[SCAN] VGe2 in I4/mmm (remark: doubtful: it includes the strain energy of another functional's geometry): energy per atom referenced to the Fddd structure = -17.58 meV/atom
[LAK] Ag3In2 in P-3m1 (remark: doubtful: it includes the strain energy of another functional's geometry): energy per atom referenced to the Fddd structure = -44.56 meV/atom